Calculated properties

When AlB3N4 (Pmm2) (at 1 GPa) is calculated with PBE0@PBE, the calculated smallest direct gap is 4.854 eV.